Computed values

crystal & case & functional & remark & ω$_{harm}$ [cm^-1] \\
\hline
SiO$_{2}$(101) (α-cristobalite, 4.9 single silanols/nm²) & band of the rock of CH3 bonded to two Al (the lower in wavenumber of 2 such; one mode per cell) at the reacting site after the step O-SiMe3* + Al2Me6 → O-Al2Me5* + SiMe4 (earlier: SiMe3(NMe2) binds at O-H and loses NMe2 as HNMe2), 1.6 nm² cell & rev-vdW-DF2 & such values missed their lab check in r2SCAN+rVV10; the product may have lower forms & 795 \\